cubic MgZnAl₄O₈ (F4̄3m), pressurized to 5 GPa by HSE06@PBE → calculated band gap 6.38 eV
Ti3V2Si3 (P63/mcm), +3% biaxial strain in the (10-10) plane by DFT-r2SCAN → DOS near E_F (about ±0.4 eV) 0.642 states/eV per atom, E_strained − E_unstrained 23.73 meV per atom, ⟨σ_∥⟩ (tension positive) 8.911 GPa
orthorhombic Ti₂NbGe₆ (C222), biaxial ε_∥ = -3%, (010) plane by DFT-PBE → DOS near E_F (about ±0.2 eV) 0.344 states/eV per atom, E_strained − E_unstrained 30.85 meV per atom, ⟨σ_∥⟩ (tension positive) -10.94 GPa
D023 HfAl3 (I4/mmm) by DFT-PBEsol → DOS near E_F (about ±0.2 eV) 0.298 states/eV per atom
cubic Laves phase SrAl₂ by DFT-PBE → volume 23.7 Å^3/atom
BiPbO2 (P63/mmc) by DFT-PBE → DOS near E_F (about ±0.2 eV) 0.498 states/eV per atom
rhombohedral NiSnO₃ (R3c) by SevenNet-l3i5 (machine-learned potential) → bulk modulus B 161 GPa
CuAu-ordered Ga₂SbAs (P4̄m2) by DFT-PBE → volume 26.8 Å^3/atom
rhombohedral BiSbTe₃ (R3m) by DFT-r2SCAN → unit-cell edge length a 4.388 Å, lattice parameter c 29.90 Å, D_calc 7.130 g/cm3, mean distance to the closest neighbouring atom 3.068 Å
InGaAl2Sb4 (P3m1), -1% biaxial strain in the (0001) plane by DFT-PBEsol → E_strained − E_unstrained 2.092 meV per atom, ⟨σ_∥⟩ (tension positive) -1.099 GPa
tetragonal HfGeO₄ (P4̄m2) by DFT (LDA) (remark: doubtful) → directionally averaged hole effective mass (harmonic mean) 1.671 mₑ
rhombohedral Al₄NPAs₂ (R3m) by PET-OMAD-S (machine-learned potential) → second-order elastic constant C44 34.25 GPa, ν_H 0.346, Vickers hardness (empirical model) 4.479 GPa, longitudinal sound velocity v_l (polycrystalline) 6.151 km s⁻¹, speed of sound (shear waves, polycrystal) 2.986 km s⁻¹, Debye temperature from elastic wave velocities 375.1 K